Within transition-state theory with Eckart tunneling on PW6B95-D3(BJ)//ωB97X-D3(BJ), the gas-phase ligand exchange MoF5 + BH3 → MoHF4 + BH2F (remark: not checked against measurements; in ωB97M-V at 300 °C it's limited by collisions, so only an upper bound; overstated, as the saddle lies below the reactants) is found to have a log10 of the rate constant in cm³ molecule⁻¹ s⁻¹ (100 °C, high-pressure limit) of -9.2, a log10 of the rate constant in cm³ molecule⁻¹ s⁻¹ (200 °C, high-pressure limit) of -9.2, a log10 of the rate constant in cm³ molecule⁻¹ s⁻¹ (300 °C, high-pressure limit) of -9.1 and a log10 of the rate constant in cm³ molecule⁻¹ s⁻¹ (400 °C, high-pressure limit) of -9.1.

the gas-phase silylation CuI + SiH4 → Cu(SiH3) + HI was studied in transition-state theory with Eckart tunneling on ωB97M-V//ωB97X-D3(BJ) (remark: not checked against measurements), where its log10 of the rate constant in cm³ molecule⁻¹ s⁻¹ (100 °C, high-pressure limit) equals -25.1, its log10 of the rate constant in cm³ molecule⁻¹ s⁻¹ (200 °C, high-pressure limit) equals -22.2, its log10 of the rate constant in cm³ molecule⁻¹ s⁻¹ (300 °C, high-pressure limit) equals -20.3 and its log10 of the rate constant in cm³ molecule⁻¹ s⁻¹ (400 °C, high-pressure limit) equals -18.9.

Within transition-state theory with Eckart tunneling on ωB97M-V//ωB97X-D3(BJ), the protonolysis reaction ZrCl4(g) + H2O2(g) → Zr(OOH)Cl3(g) + HCl(g) (remark: this method missed its lab check on rates) is found to have a log10 of the rate constant in cm³ molecule⁻¹ s⁻¹ (100 °C, high-pressure limit) of -14.1, a log10 of the rate constant in cm³ molecule⁻¹ s⁻¹ (200 °C, high-pressure limit) of -14.1, a log10 of the rate constant in cm³ molecule⁻¹ s⁻¹ (300 °C, high-pressure limit) of -14.0 and a log10 of the rate constant in cm³ molecule⁻¹ s⁻¹ (400 °C, high-pressure limit) of -13.9.

Within transition-state theory with Eckart tunneling on PW6B95-D3(BJ)//ωB97X-D3(BJ), the gas-phase ligand exchange SiBr4 + AlCl3 → SiBr3Cl + AlBrCl2 (remark: not checked against measurements) is found to have a log10 of the rate constant in cm³ molecule⁻¹ s⁻¹ (100 °C, high-pressure limit) of -22.0, a log10 of the rate constant in cm³ molecule⁻¹ s⁻¹ (200 °C, high-pressure limit) of -20.5, a log10 of the rate constant in cm³ molecule⁻¹ s⁻¹ (300 °C, high-pressure limit) of -19.5 and a log10 of the rate constant in cm³ molecule⁻¹ s⁻¹ (400 °C, high-pressure limit) of -18.7.

vapor-phase SiH4 addition to MoO2Cl2 producing Mo(SiH3O)(OH)Cl2 was studied in transition-state theory with Eckart tunneling on PBE0-D3(BJ)//ωB97X-D3(BJ) (remark: not checked against measurements; needs a change of spin, so may be far slower; may be far slower at low pressure; a path in another spin may be far faster), where its log10 of the rate constant in cm³ molecule⁻¹ s⁻¹ (100 °C, singlet path, high-pressure limit) equals -34.5, its log10 of the rate constant in cm³ molecule⁻¹ s⁻¹ (200 °C, singlet path, high-pressure limit) equals -30.2, its log10 of the rate constant in cm³ molecule⁻¹ s⁻¹ (300 °C, singlet path, high-pressure limit) equals -27.3 and its log10 of the rate constant in cm³ molecule⁻¹ s⁻¹ (400 °C, singlet path, high-pressure limit) equals -25.2.

Within transition-state theory with Eckart tunneling on PBE0-D3(BJ)//ωB97X-D3(BJ), vapor-phase SiH4 addition to MoO2Br2 producing MoH(O)(SiH3O)Br2 (remark: not checked against measurements; may be far slower at low pressure) is found to have a log10 of the rate constant in cm³ molecule⁻¹ s⁻¹ (100 °C, high-pressure limit) of -24.2, a log10 of the rate constant in cm³ molecule⁻¹ s⁻¹ (200 °C, high-pressure limit) of -21.9, a log10 of the rate constant in cm³ molecule⁻¹ s⁻¹ (300 °C, high-pressure limit) of -20.4 and a log10 of the rate constant in cm³ molecule⁻¹ s⁻¹ (400 °C, high-pressure limit) of -19.3.

Within transition-state theory with Eckart tunneling on PW6B95-D3(BJ)//ωB97X-D3(BJ), the gas-phase reaction Ru(EtCp)2 + C6H5OH → Ru(OC6H5)(EtCp) + EtCpH (second reactant: a molecular model of a phenolic hydroxyl; surface modeled: an oxidised carbon mask, or a resist; EtCpH: 1-ethylcyclopentadiene) (remark: not checked against measurements) is found to have a log10 of the rate constant in cm³ molecule⁻¹ s⁻¹ (100 °C, high-pressure limit) of -41.7, a log10 of the rate constant in cm³ molecule⁻¹ s⁻¹ (200 °C, high-pressure limit) of -36.2, a log10 of the rate constant in cm³ molecule⁻¹ s⁻¹ (300 °C, high-pressure limit) of -32.6 and a log10 of the rate constant in cm³ molecule⁻¹ s⁻¹ (400 °C, high-pressure limit) of -30.0.

the gas-phase ligand exchange MoO2(acac)2 + Si2H6 → MoH(O)2(acac) + CH3C(O)CHC(CH3)OSiH2SiH3 (acac: acetylacetonate) was studied in transition-state theory with Eckart tunneling on r2SCAN-D4//ωB97X-D3(BJ) (remark: not checked against measurements; part of the path wasn't followed, so the barrier may be higher), where its log10 of the rate constant in cm³ molecule⁻¹ s⁻¹ (100 °C, high-pressure limit) equals -34.2, its log10 of the rate constant in cm³ molecule⁻¹ s⁻¹ (200 °C, high-pressure limit) equals -30.2, its log10 of the rate constant in cm³ molecule⁻¹ s⁻¹ (300 °C, high-pressure limit) equals -27.5 and its log10 of the rate constant in cm³ molecule⁻¹ s⁻¹ (400 °C, high-pressure limit) equals -25.6.